Computed values

the aqueous cleavage of the Si-F bond of Si(OH)3-F by OH⁻, 2 further explicit waters, etchant at 1 mol/L, associative path by DLPNO-CCSD(T)/CBS//B3LYP-D4 plus ωB97M-V/SMD solvation (remark: this method missed its lab check) → Gibbs energy of activation at 25 °C taken as the largest increase from the reactants or any preceding minimum 54.2 kJ/mol, log10(k$_{Eyring}$/s⁻¹) per bond at 25 °C with 1 mol/L etchant 3.3
the aqueous cleavage of the Ti-O bond of Ti(OH)3-OTi(OH)3 (a cluster model of TiO2) by HF, 1 further explicit water, etchant at 1 mol/L, an alternative to the lowest path found, a path on which the metal first binds the new group by ωB97M-V/C-PCM//B3LYP-D4 (remark: this method missed its lab check; the metal has fewer neighbors than in many solids, so may react far more easily than its film; the metal may hold too few waters; ωB97M-V's barriers on metals are below measured ones; forms with a further bridge, which can be much lower, were left out) → Gibbs energy of activation at 25 °C taken as the largest increase from the reactants or any preceding minimum 69.1 kJ/mol
the aqueous cleavage of the Si-Sb bond of SiH2(OH)-SbH2 (a cluster model of antimony-doped silicon) by OH⁻ with N(CH3)4⁺, 3 further explicit waters, etchant at 1 mol/L, its parts already together, direct path with no adduct by r2SCAN-D4/SMD//B3LYP-D4 (remark: this method missed its lab check) → Gibbs energy of activation at 25 °C taken as the largest increase from the reactants or any preceding minimum 53.1 kJ/mol, decadic logarithm of the Eyring–Polanyi rate per bond in s⁻¹ at 25 °C with the pre-formed etchant complex at 1 mol dm⁻³ 3.5
HF$_2$⁻ attack on a GeH(SiH$_3$)$_2$-OH cluster representing SiGe with Ge–O bond rupture in aqueous medium, 3 further explicit waters, etchant at 1 mol/L, an alternative to the lowest path found, associative path by LC-ωPBE-D3(BJ)/SMD//B3LYP-D4 (remark: this method missed its lab check; rough, as a constrained structure stands in for a saddle) → Gibbs energy of activation at 25 °C taken as the largest increase from the reactants or any preceding minimum 54.6 kJ/mol
Si-N bond scission by aqueous H$_3$PO$_4$ in Si(OH)$_3$-NH$_2$ (a model cluster for Si3N4), no further explicit waters, etchant at 1 mol/L, associative path by LC-ωPBE-D3(BJ)/SMD//B3LYP-D4 (remark: this method missed its lab check; ωB97M-V's Si-N barriers are far below those from measured etch rates) → Gibbs energy of activation at 25 °C taken as the largest increase from the reactants or any preceding minimum 28.3 kJ/mol, log10(k$_{Eyring}$/s⁻¹) per bond at 25 °C with 1 mol/L etchant 7.8
wet-etch step in which HCl in water breaks the Ge-Se bond of the GeSe cluster model GeH$_2$(OH)-SeGeH$_3$, 3 further explicit waters, etchant at 1 mol/L, its parts already together, associative path by ωB97M-V/C-PCM//B3LYP-D4 (remark: this method missed its lab check) → Gibbs energy of activation at 25 °C taken as the largest increase from the reactants or any preceding minimum 67.5 kJ/mol, decadic logarithm of the Eyring–Polanyi rate per bond in s⁻¹ at 25 °C with the pre-formed etchant complex at 1 mol dm⁻³ 1.0
the aqueous cleavage of the In-O bond of In(OH)2(H2O)-OZn(OH)(H2O)2 (a cluster model of an oxide of In, Ga, Zn or Sn, such as IGZO or ITO) by acid hydrolysis with H3O⁺, 3 further explicit waters, etchant at 1 mol/L, hydrolysis by r2SCAN-D4/SMD//B3LYP-D4 (remark: this method missed its lab check; the metal has fewer neighbors than in many solids, so may react far more easily than its film; the metal may hold too few waters; ωB97M-V's barriers on metals are below measured ones; forms with a further bridge, which can be much lower, were left out) → Gibbs energy of activation at 25 °C taken as the largest increase from the reactants or any preceding minimum 30.7 kJ/mol, log10(k$_{Eyring}$/s⁻¹) per bond at 25 °C with 1 mol/L etchant 7.4
Si(SiH$_3$)$_3$-SiH$_3$ + HF + H$_3$O⁺ (aqueous Si–Si cleavage, Si cluster model), 3 further explicit waters, etchant at 1 mol/L, its parts already together, direct path with no adduct by PBE0-D3(BJ)/SMD//B3LYP-D4 (remark: this method missed its lab check) → Gibbs energy of activation at 25 °C taken as the largest increase from the reactants or any preceding minimum 178.2 kJ/mol, decadic logarithm of the Eyring–Polanyi rate per bond in s⁻¹ at 25 °C with the pre-formed etchant complex at 1 mol dm⁻³ -18.4
aqueous wet-etch step in which HF breaks the Si-Br bond of Si(SiH$_3$)$_3$-Br (a cluster model for silicon previously etched with a halogen), 1 further explicit water, etchant at 1 mol/L, associative path by ωB97M-V/SMD//B3LYP-D4 (remark: this method missed its lab check) → Gibbs energy of activation at 25 °C taken as the largest increase from the reactants or any preceding minimum 35.0 kJ/mol, log10(k$_{Eyring}$/s⁻¹) per bond at 25 °C with 1 mol/L etchant 6.7, decimal logarithm of the second-order Eyring rate coefficient per bond in dm³ mol⁻¹ s⁻¹ at 25 °C and infinite dilution 6.7
cleavage of the Si–Si bond in the Si cluster model Si(SiH$_3$)(OH)$_2$-SiH$_3$ by aqueous HF$_2$⁻, 4 further explicit waters, etchant at 1 mol/L, associative path by PBE0-D3(BJ)/SMD//B3LYP-D4 (remark: this method missed its lab check) → Gibbs energy of activation at 25 °C taken as the largest increase from the reactants or any preceding minimum 48.3 kJ/mol, log10(k$_{Eyring}$/s⁻¹) per bond at 25 °C with 1 mol/L etchant 4.3
aqueous YCl$_2$(H$_2$O)-OY(OH)$_2$(H$_2$O) + F⁻ reaction (Y–O cleavage, Y$_2$O$_3$ cluster model), 3 further explicit waters, etchant at 1 mol/L, an alternative to the lowest path found, a path on which the metal first binds the new group by PBE0-D3(BJ)/SMD//B3LYP-D4 (remark: this method missed its lab check; the metal has fewer neighbors than in many solids, so may react far more easily than its film; the metal may hold too few waters; ωB97M-V's barriers on metals are below measured ones; forms with a further bridge, which can be much lower, were left out) → Gibbs energy of activation at 25 °C taken as the largest increase from the reactants or any preceding minimum 49.2 kJ/mol
rupture of the Si–O linkage of Si(CH$_2$CH$_2$CF$_3$)(CH$_3$)$_2$–OSiH$_3$ by aqueous HF accompanied by H$_3$O⁺, as a cluster model of a silylated oxide or low-k film, 3 further explicit waters, etchant at 1 mol/L, its parts already together, direct path with no adduct by ωB97M-V/C-PCM//B3LYP-D4 (remark: this method missed its lab check) → Gibbs energy of activation at 25 °C taken as the largest increase from the reactants or any preceding minimum 85.7 kJ/mol, decadic logarithm of the Eyring–Polanyi rate per bond in s⁻¹ at 25 °C with the pre-formed etchant complex at 1 mol dm⁻³ -2.2